Simulation summary

Calculations on In4AlAs5 in Cm with PET-OMat-S (machine-learned potential) yield a Debye characteristic temperature from elastic data of 255.3 K.